[DFT-PBE] trigonal NbMoCN (space group P3m1, trigonal): mean density of states in a window of roughly ±0.4 eV centred on EF = 0.330 states/eV per atom
[vdW-DF-cx] rhombohedral Sn3Si4 (space group R3m, rhombohedral), substitutional Al impurity at the Si site (Al_Si) (site 1 of 8), 12.5% Al: mean density of states in a window of roughly ±0.4 eV centred on EF = 0.216 states/eV per atom
[DFT-PBE] orthorhombic NiAl3 (nickel trialuminide) (space group Cmmm, orthorhombic): mean density of states in a window of roughly ±0.4 eV centred on EF = 0.417 states/eV per atom
[r2SCAN+SOC] HfZr3CN3 (space group Pmmm), Ti substituting for Hf, 1 in 4: mean density of states in a window of roughly ±0.4 eV centred on EF = 0.306 states/eV per atom